Task: estimate the r2SCAN meta-GGA result for Te substituting for O at an IDB*-type inversion domain boundary on (10-10) in ZnO (zinc oxide) (No. 186) (net charge 0 e) (remark: not checked against measurements).
Answer: E_seg at the site nearest the fault plane, negative for binding 0.056 eV and segregation energy at the lowest-energy site near the fault (negative = bound) -0.021 eV

Task: estimate the r2SCAN+rVV10 result for an inhibitor layer of benzenethiol (bound by PhSH → C6H5* + S* + ½ H2) on bare Ru(0001) (1.57 nm² cell, 0.6 molecules per nm²) (remark: the first product reacted further; this form may be reached only by further steps).
Answer: work function Φ 4.62 eV

Q: What does HSE06 hybrid DFT give for Zn replacing Si in quartz (silica) (No. 154) (μ_tot(q = +1) = 1 μB, μ_tot(q = 0) = 0 μB, q = +1 in a metastable atomic configuration) (remark: it has rearranged away from the named sites; the same atoms are lower as another defect; one vibration describes it poorly; such values missed their lab check)?
A: The Huang–Rhys factor S for relaxation in charge state +1 from the geometry of charge state 0 is 40, the accepting-mode phonon energy ħΩ for charge state +1, along the +1/0 configuration coordinate is 18 meV, the Huang–Rhys factor S for relaxation in charge state 0 from the geometry of charge state +1 is 94, the accepting-mode phonon energy ħΩ for charge state 0, along the +1/0 configuration coordinate is 15 meV and the full width at half maximum of the emission band at 0 K for electron capture at charge +1 is 0.56 eV.

Q: What does BEEF-vdW on rescaled rev-vdW-DF2 geometries give for one Ta atom filling a single Co vacancy 0.7 Å beneath the Si-terminated (111) facet of CoSi2 (remark: the same calculation in rev-vdW-DF2 missed its lab check on pure metals; the thin clean slab is slightly more stable with its upper planes slid)?
A: The substitution energy of Ta for Co relative to solid Ta and ferromagnetic bulk Co is 1.46 eV and the energy of the impurity at this site relative to the same kind of site 3.8 Å deep (negative means more stable here) is -0.74 eV.

Task: estimate the r2SCAN+rVV10//rev-vdW-DF2 result for BH2OC(CH3)(CHC(CH3)(O))(a) → BHOC(CH3)(CHC(CH3)(O))(a) + H(a) on rhodium(211) (remark: not checked against measurements; a bond is so stretched that an adsorbate may be little more than its pieces; the slab's lower magnetic state isn't used).
Answer: Δ_rE for separately adsorbed species -0.24 eV

Task: estimate the RPBE//r2SCAN+rVV10 result for the etch step (*N)HfF3 + HF(g) → *NH + HfF4(g) (HF breaking the last Hf-N back bond; once the site has reacted with 2 HF; Hf in place of the reacting Si atom; the site also has a dative bond to *NH2) on (0001) surface of β-Si3N4 terminated by NH2 (6.0 nm⁻²) and NH (6.0 nm⁻²) (1.50 nm² supercell) (remark: not checked against measurements).
Answer: reaction energy from separated reactants to separated products -0.53 eV

Q: What does ωB97M-V//ωB97X-D3(BJ) give for dissociative electron attachment to gas-phase CHF2CH2 yielding H⁻ and CHF2CH (parent molecule: 2,2-difluoroethyl radical) (remark: not checked against measurements)?
A: The thermochemical threshold E_th(0 K) is 3.97 eV.

Task: estimate the RPBE result for a single Ru adatom on Cu(100) with a quarter monolayer of I (remark: the same calculation in r2SCAN+rVV10 missed its lab check on metal adatoms; the added element's arrangement is assumed).
Answer: E_ads (vs. isolated atom, negative = bound) -3.429 eV

Task: estimate the scalar-relativistic r2SCAN result for a pair of neutral Mg and Kr atoms in vacuum (unrestricted formalism, lowest electronic state obtained).
Answer: net number of unpaired electrons at 3 Å 0.00, net number of unpaired electrons at 3.25 Å 0.00, net number of unpaired electrons at 3.5 Å 0.00 and net number of unpaired electrons at 3.75 Å 0.00

Task: estimate the r2SCAN+rVV10 on rev-vdW-DF2 geometries result for an ordered monolayer of the thiol C18H38S (R-SH → RS* + H*, R = octadecyl, H* on a surface anion) on anatase-type TiO2 with a clean exposed (101) plane (surface density 2.58 molecules per nm², 1 in each cell) (remark: this kind of calculation missed its lab check; such changes were mostly too negative; protons moved, so the layer isn't quite the equation's product).
Answer: coating-induced work function change Δφ from the vacuum level shift under flat-band conditions -1.32 eV

Task: estimate the transition-state theory on optB88-vdW//r2SCAN+rVV10 result for the reaction Si-H* + SiMe3(NMe2) → Si-NMe2* + SiHMe3 (SiMe3(NMe2) = (dimethylamino)trimethylsilane) on H-terminated Si(110) (one H per top-layer Si atom) (lateral cell area 1.25 nm², under 10 Pa of gas) (remark: r2SCAN+rVV10 missed its lab check on sticking probabilities; with estimated vibrations).
Answer: log10 of the net turnover frequency in s⁻¹ at 150 °C, neglecting competing reactions -24.7, log10 of the net turnover frequency in s⁻¹ at 250 °C, neglecting competing reactions -20.5, log10 of the net turnover frequency in s⁻¹ at 350 °C, neglecting competing reactions -17.6 and log10 of the net turnover frequency in s⁻¹ at 450 °C, neglecting competing reactions -15.5

Q: What does DD-PBE0 on HSE06 geometries give for the complex formed by Mg replacing Si and a missing C atom in 4H-silicon carbide (4H polytype, charge +1, spin 1/2, on the hexagonal site of Si and the quasi-cubic site of C, about C1 symmetry, nucleus: Si with 4 C at 1.85 to 1.89 Å, 1.85 Å from the atom with the most spin, mean of 2 alike)?
A: The integrated spin magnetization in the atom's Voronoi volume is 0.007 electrons.

Q: What does ωB97M-V//ωB97X-D3(BJ) give for the gas-phase dissociation Al(MeCp)Me2⁻ (rearranged) → Al(MeCp)Me + CH3⁻ (remark: not checked against measurements; the ion is at best metastable)?
A: The dissociation energy D_0 is 3.16 eV.

Q: What does HSE06 hybrid DFT give for interstitial H near the interface of Hf0.5Zr0.5O2/SiO2 on Si(001) (6.5 Å into the Si from interface 1, the upper (001) face of Si against SiO2, bonded to 2 Si at charge +1, bonded to 1 Si at charge -1, Fermi level at the VBM of Si, against H2 molecules) (remark: one site in one model; not checked against measurements)?
A: The formation energy of the defect with charge q = 0 is 1.73 eV and the formation energy of the defect with charge q = -1 is 2.41 eV.

Q: What does HSE06 hybrid DFT give for Ni replacing Ga in monoclinic gallium oxide (charge -1, spin 1, on the Ga site with 6 O at a mean 2.00 Å, about Cs symmetry, nucleus: O with 2 Ga at 1.80 to 1.90 Å and 1 Ni at 2.03 Å, 2.03 Å from the atom with the most spin, mean of 2 alike)?
A: The a_iso(¹⁷O) is -22.9 MHz, the ¹⁷O dipolar hyperfine coupling T (A∥ = a_iso + 2T) is -4.53 MHz, the C_Q(¹⁷O) is 4.64 MHz, the electric field gradient asymmetry parameter is 0.89, the integrated spin magnetization in the atom's Voronoi volume is 0.042 electrons and the local s-channel spin population (PAW-sphere projection) is 0.005 electrons.

Task: estimate the DFT (PBEsol) result for (0001) cleavage with Li replacing Co atoms at the fracture plane in Co (cobalt) (No. 194) (lithium sheet concentration 4.78/nm², equivalent to 1 in every 4 primitive planar cells, neutral supercell, split at an interlayer distance of 1.98 Å).
Answer: cleavage stress σ at an opening of 2.2 Å (unrelaxed) 6.18 GPa

Task: estimate the LDA on r2SCAN+rVV10 geometries result for a substrate-free ultrathin HfO2 film (polar orthorhombic Pmn21 parent phase, (011) orientation, 5 cation layers) (ε_∥ = +1.5% (biaxial), both faces clean, (hkl) in the 3.4 × 5.1 × 3.8 Å setting) (remark: not checked against measurements).
Answer: energy of the equally strained parent crystal relative to the unstrained bulk monoclinic (P21/c) phase 132.2 meV per cation and E_vac(P+ face) − E_vac(P− face) 0.00 eV

Q: What does r2SCAN+rVV10//rev-vdW-DF2 give for breakdown of CH3N(CH3)CH2CN(CH3)CH3 already adsorbed on Al/Ni-terminated NiAl(110) into CH3N(CH3)CH2C* and N(CH3)2* (remark: the same calculation in rev-vdW-DF2 missed its lab check)?
A: The barrier height from the adsorbed reactant to the transition state is 0.60 eV.

Q: What does HSE06 ΔSCF give for an N atom (bonded to 1 H at 1.01 Å and 2 Si at 1.71 to 1.73 Å; 4.8 Å into the amorphous Si3N4 from the interface at the N face (000-1) of GaN) in a stack of GaN/Si3N4 heterostructure formed on the polar surfaces of GaN (remark: atoms' shifts narrowly missed their lab check; one small model of the interface; includes this model's interface dipole)?
A: The N 1s XPS peak shift toward higher binding energy from the average position inside the GaN is 0.84 eV.

Task: estimate the r2SCAN+rVV10 result for W(CO)6/a-InGaZnO4 with 6.9 surface OH groups per nm² (not dissociated, surface concentration 0.86E14 cm-2) (remark: one small patch, and a learned potential made the glass; the surface is metastable, as it has a lower form).
Answer: net Bader charge of the adsorbate -0.03 e and adsorption-induced vacuum level shift 0.19 eV

Task: estimate the PBEsol ΔSCF on r2SCAN+rVV10 geometries result for a Pd atom (bonded to 4 O) of gaseous bis(acetylacetonato)palladium (Pd(acac)2) (isolated molecule) (remark: its lab check passed, but lacked some of these elements; its calibration, in a metal, may not carry over; less sure for a transition metal in a compound).
Answer: Pd 3d5/2 core-electron binding energy (CEBE) relative to vacuum after calibration to a single measured line 342.92 eV

Task: estimate the CCSD(T)//ωB97X-D3(BJ) result for dissociative electron capture by Al(SH)2 in the gas phase giving Al(SH) + SH⁻ (remark: not checked against measurements).
Answer: thermochemical threshold E_th(0 K) -0.01 eV

Task: estimate the PBE0-D3(BJ)//ωB97X-D3(BJ) result for dissociative electron attachment to gas-phase OsOF yielding OsO⁻ + F (remark: not checked against measurements).
Answer: thermochemical threshold E_th(0 K) 3.21 eV

Q: What does RPBE give for the Σ9 (221)[1-10] symmetric tilt grain boundary in rock-salt TaC (remark: not checked against measurements)?
A: The GB energy is 2.191 J m⁻².

Task: estimate the optB88-vdW//rev-vdW-DF2 result for atomic H adsorbed on Al-terminated Al3Ti(110) (remark: the same calculation in rev-vdW-DF2 missed its lab check).
Answer: formation energy referenced to gas-phase H2 -0.14 eV

Task: estimate the r2SCAN meta-GGA result for Ni substituting for Si at the Σ5 (310)[001] symmetric tilt grain boundary in fluorite NiSi2 (substituting on the most open Si site, one antisite atom per 0.92 nm²) (remark: not checked against measurements).
Answer: energy of the segregated solute minus that of the solute on a substitutional site in bulk NiSi2 0.55 eV

Task: estimate the PBE0-D3(BJ)/SMD//B3LYP-D4 result for the aqueous cleavage of the Ge-O bond of Ge(OH)3-OGe(OH)3 (a cluster model of GeO2) by NH2OH (by its O) (3 further explicit waters, etchant at 1 mol/L, associative path) (remark: this method missed its lab check; the change with temperature is unreliable).
Answer: common logarithm of the transition-state theory (TST) rate per bond per second in 1 molar etchant at 80 °C 3.1

Task: estimate the HSE06 + Boltzmann transport with a constant relaxation time result for Ba2Pd5Ge4 (No. 64) (at the r2SCAN equilibrium geometry, lattice constants ordered c < a < b) (remark: the same calculation in r2SCAN missed its lab check on Hall coefficients for a constant mean free path; so anisotropic that a polycrystal's value can lie far from the mean).
Answer: ordinary R_H (B ∥ a, B → 0, 295 K) -3.39 ×10⁻¹⁰ m³/C, initial slope dρ_H/dB of the ordinary Hall resistivity for B ∥ b at 295 K (negative if electron-like) 8.42 ×10⁻¹⁰ m³/C, weak-field ordinary Hall constant at 295 K for a c-axis field (positive if hole-like) 9.83 ×10⁻¹⁰ m³/C and directional mean of the ordinary Hall coefficient for ω_cτ ≪ 1 at 295 K (R_H < 0 for electrons) 4.96 ×10⁻¹⁰ m³/C

Task: estimate the r2SCAN+rVV10 result for tetragonal (P42/nmc) HfO2 with N on 3.12% of the anion sites and compensating vacancies on 1.56% of the O sites (clamped to the polar phase's (111) plane at +2% biaxial strain, in its own lowest orientation, Hf32O61N2 cell) (remark: the tetragonal cell is distorted, and is tetragonal only on average).
Answer: average Bader charge of Hf 2.72 e, average Bader charge of O -1.37 e and average Bader charge of N -1.79 e

Q: What does PBEsol (partly with r2SCAN force constants) + T-matrix and Boltzmann transport give for Sb replacing P in zinc-blende boron phosphide (No. 216) (neutral, defect concentration 1 × 10²⁰ cm⁻³) (remark: the same calculation in r2SCAN missed its lab check)?
A: The average phonon-defect scattering rate at 1.5 THz due to the mass difference only is 0.39 ns⁻¹, the average phonon-defect scattering rate at 2 THz due to the mass difference only is 1.5 ns⁻¹, the average phonon-defect scattering rate at 3 THz due to the mass difference only is 14 ns⁻¹, the average phonon-defect scattering rate at 4 THz due to the mass difference only is 160 ns⁻¹, the average phonon-defect scattering rate at 6 THz due to the mass difference only is 120 ns⁻¹ and the average phonon-defect scattering rate at 8 THz due to the mass difference only is 72 ns⁻¹.

Task: estimate the r2SCAN+rVV10 result for monoclinic (P21/c) HfO2 with Ce on 6.25% of the cation sites (clamped to the polar phase's (111) plane at 0% biaxial strain, in its own lowest orientation, one quasi-random Hf30Ce2O64 cell) (remark: the monoclinic phase is strongly distorted).
Answer: density 9.783 g/cm3 and effective phonon frequency of the polar modes 229 cm^-1

Q: What does optB88-vdW//rev-vdW-DF2 give for N2H4 adsorbed on N/Ti-terminated TiN(100) (remark: the same calculation in rev-vdW-DF2 missed its lab check on binding energies)?
A: The G_ads (harmonic), 10 Pa, 200 °C is 0.16 eV, the G_ads (harmonic), 10 Pa, 300 °C is 0.41 eV and the G_ads (harmonic), 10 Pa, 400 °C is 0.66 eV.